Computed values

P [Imma] by r2SCAN -> interband ε2 (0.5 eV) 57, interband ε2 (0.75 eV) 51, interband ε2 (1 eV) 40, interband ε2 (1.25 eV) 36, interband ε2 (1.5 eV) 35, interband ε2 (2 eV) 37
IrCa2Ge2 [P4/mbm], 193Ir Mössbauer effect by r2SCAN -> isomer shift against Ir metal (Ir) -0.24 mm/s
ZnPtTi2 [I4/mmm] by r2SCAN -> mean Bader charge (Ti) 1.23 e, mean Bader charge (Pt) -2.00 e, mean Bader charge (Zn) -0.46 e
Y2Si(PO4)2(P2O7) [P21212] by r2SCAN -> mean electron effective mass 0.56 electron masses
NpK2O2Cl4 [C2/m] by r2SCAN+rVV10 -> nearest neighbours (Np–O) 1.76 Å, nearest neighbours (Np–Cl) 2.65 Å, nearest neighbours (K–O) 3.01 Å
KNbO8P2 [P21/c] by r2SCAN -> bulk over shear modulus 1.69, longitudinal sound speed 4.44 km/s, transverse sound speed 2.56 km/s, mean sound speed 2.84 km/s, Debye temperature 343 K, minimum lattice thermal conductivity 0.87 W/(m K)
Sr3ZnTa2O9 [P-3m1] by r2SCAN -> quadrupole coupling size (Ta) 221 MHz, highest NQR line (Ta) 47.3 MHz
BiSb3S6 [P21/m], 121Sb Mössbauer effect by r2SCAN+rVV10 -> mean isomer shift against InSb -5.95 mm/s